Calculated properties

transition-state theory on r2SCAN+rVV10 run on methylated amorphous SiO₂ with 2.8 Si-CH₃/nm² and 1.4 OH/nm² (model of SiOCH), reaction O-H* + RuCp2 → O-Ru(C5H5)* + CpH (RuCp2 = bis(cyclopentadienyl)ruthenium) at a full inhibitor layer of (dimethylamino)trimethylsilane (bound by SiMe3(NMe2) + H* → SiC3H9* + C2H7N; 0.7 per nm²), 1.45 nm² cell, gas at 10 Pa (remark: not checked against measurements; one patch of a glass that a learned potential made; the slab may have a lower form; with estimated vibrations) finished: Arrhenius activation energy of the reaction from the adsorbed state (250 °C) = 2.39 eV, log10 of the prefactor of the reaction from the adsorbed state in s⁻¹ (250 °C) = 12.0, log10 of the rate constant of the reaction from the adsorbed state in s⁻¹ (250 °C) = -11.0, log10 of the reverse rate constant in s⁻¹ (250 °C) = 6.8, Arrhenius activation energy of desorption of the gaseous product (250 °C) = 1.39 eV, log10 of the prefactor of desorption of the gaseous product in s⁻¹ (250 °C) = 18.6